Cr₄NbSc (F4̄3m) / MACE-MPA-0 (machine-learned potential) / bulk modulus 173 GPa